{"compound": "tetragonal La₂AgAl₃Ge₄", "space_group": "P4̄m2, tetragonal", "method": "r2SCAN", "closest Al–Ge contact distance [angstrom]": 2.48, "closest Ag–Ge contact distance [angstrom]": 2.67, "closest La–Ge contact distance [angstrom]": 3.33}
{"compound": "orthorhombic CaIn₆Sn₅", "space_group": "Immm, orthorhombic", "system": "Mössbauer hyperfine parameters of 119Sn", "method": "r2SCAN", "mean isomer shift δ with respect to CaSnO₃ or SnO₂ [mm/s]": 2.75}